Calculated properties

formula & space group & method & remark & result \\
\hline
Ba5Ho8Mn4O21 & I4/m & r2SCAN+U & - & density of states effective mass for electrons 4.7 m_e; effective density of states in the conduction band at 300 K 2.6e+20 cm⁻³; energy offset of the next same-spin conduction band 0.24 eV; hole effective mass m_h* 28 m_e; m_h* (DOS) 17 m_e; effective density of states at the valence band edge at 300 K 1.7e+21 cm⁻³ \\
LaPdIn5 & P4/mmm & r2SCAN & metallic, and in good metals electrons carry most of the heat & Pugh's ratio B/G 2.07; P-wave velocity V_P 3.71 km/s; transverse speed of sound 2.01 km/s; Debye velocity 2.24 km/s; θ_D 229 K; minimum phonon thermal conductivity 0.51 W m⁻¹ K⁻¹ \\